Crystal, Space group, System, Theory, Remark, Result
NiHI, P6₃/mmc, -, GGA-PBEsol, doubtful, mean density of states in a window of roughly ±0.2 eV centred on EF 0.466 states/eV per atom
NiAs-type CrSb, P63/mmc, +1% uniaxial strain along [11-20], PET-OMat-S (machine-learned potential), -, elastic strain energy 0.519 meV atom⁻¹; longitudinal stress in uniaxial tension (+) or compression (−) 0.805 GPa